Computed values

gaseous YO (name: yttrium monoxide) was studied in ωB97M-V//ωB97X-D3(BJ), where its Y(5s) character of the hole left by vertical ionisation equals 85 %, its share of the vertical-ionization hole orbital not accounted for by the isolated atoms' occupied shells equals 11 % and its hole-orbital RMS radius (vertical ionisation) equals 2.2 angstrom.